Computed values

When the exchange of a solute Ga atom with a neighboring Ru vacancy in ruthenium metal (Ru) in P6_3/mmc, no. 194 (2.64 Å hop along (0.33, 0.67, 0.5) in fractional coordinates) is calculated with DFT (PBEsol) (remark: not checked against measurements), the forward hop barrier is 0.75 eV.

When the exchange of a solute Nb atom with a neighboring Ir vacancy in iridium (Ir) in Fm-3m, no. 225 (2.72 Å hop along (0, 0.5, 0.5) in fractional coordinates) is calculated with r2SCAN meta-GGA (remark: not checked against measurements), the forward hop barrier is 2.18 eV.

We ran RPBE on the exchange of a solute Hf atom with a neighboring Ta vacancy in tantalum metal (Ta) in Im-3m, no. 229 (2.86 Å hop along (0.5, 0.5, 0.5) in fractional coordinates) (remark: not checked against measurements) and found that its forward hop barrier is 0.51 eV.